Simulation summary

According to PBE+D3(BJ), SnSSe [C2/m] has an E_form of -0.45 eV/atom. At the PET-OMat-S (machine-learned potential) level, ordered CdS0.5Te0.5 [R-3m] shows an E_form of -0.35 eV/atom.